formula & symmetry & system & method & remark & result \\
\hline
Cs$_{4}$IrS$_{4}$ & C2/m & uniaxial strain ∥ [100]: +1.5% & PET-OMat-S+D3(BJ) (machine-learned potential) & not the ground state & mean atomic volume 35.0 Å³/atom \\
Ca$_{2}$NbN$_{3}$ & C2/c & -3% (010) biaxial strain & HSE & - & calculated band gap E$_{g}$ 3.12 eV \\
MnNi$_{3}$Pt & I4mm & - & MACE-MPA-0 (machine-learned potential) & not the ground state & min. optical phonon freq. at Γ (imag. as negative) 121.9 cm-1 \\
WSn$_{2}$ & Fddd & - & r²SCAN & doubtful: the average over energy may be far from the value at the Fermi level itself, and can even change the other way & electronic density of states near the Fermi level (within about 0.4 eV) 0.405 states/eV per atom \\
Ca$_{2}$Au$_{3}$As$_{4}$ & P4mm & - & HSE & - & calculated band gap E$_{g}$ 0.00 eV \\
Ca$_{2}$MgAuN & P4/mmm & - & HSE & - & compression modulus 64 GPa \\
Mn$_{4}$Co$_{8}$SnPb$_{3}$ & Pm$\bar{3}$m & uniaxial strain ∥ [001]: +1.6% & GGA-PBEsol & - & crystal density 11.07 g cm⁻³; avg. NN distance r$_{NN}$ 2.574 Å; shortest Co–neighbor distance in the first coordination shell 2.555 Å; maximum first-shell bond length around cobalt 3.084 Å; average strain perpendicular to the loading direction -0.596 % \\
In2TiF6 & P-3m1 & +2.4% uniaxial strain along [1-100] & GGA-PBEsol & - & mean atomic volume 15.9 Å³/atom \\
InAl$_{5}$P$_{5}$Sb & Cm & - & GFN1-xTB (tight binding) & - & compression modulus 70 GPa \\
Zr$_{2}$Hf$_{2}$C$_{3}$N & R$\bar{3}$m & - & r²SCAN & - & crystal density 9.745 g cm⁻³; avg. NN distance r$_{NN}$ 2.289 Å; a-axis lattice constant 3.287 Å; c-axis lattice parameter 32.20 Å; average of the 6 shortest interatomic distances from the Hf site 2.295 Å \\
Al6NiIrCu4 & P4mm & - & SevenNet-l3i5 (machine-learned potential) & - & elastic tensor component C$_{44}$ 48.82 GPa; Poisson's ratio (Voigt–Reuss–Hill average) 0.405; speed of sound (longitudinal, polycrystalline) 4.506 km/s; polycrystalline transverse sound velocity 1.801 km/s; Θ$_{D}$ (elastic) 257.0 K \\
ScMnAl & Imma & - & MACE-MPA-0 (machine-learned potential) & - & E$_{form}$ -0.34 eV/atom \\
Mg$_{2}$Zn$_{3}$SSe$_{4}$ & R3m & -1.5% (10$\bar{1}$0) biaxial strain & PET-MAD-S 1.6 (machine-learned potential) & - & mean atomic volume 23.0 Å³/atom \\
LiAg$_{2}$ & Fd$\bar{3}$m & - & GGA-PBEsol & - & min. optical phonon freq. at Γ (imag. as negative) 22.69 cm-1 \\
Ga$_{6}$N$_{3}$PAs$_{2}$ & P3m1 & - & GGA-PBEsol & - & electronic density of states near the Fermi level (within about 0.4 eV) 0.098 states/eV per atom \\
Mg$_{4}$ZnSeTe$_{4}$ & I$\bar{4}$m2 & - & GGA-PBEsol & - & mean atomic volume 30.7 Å³/atom \\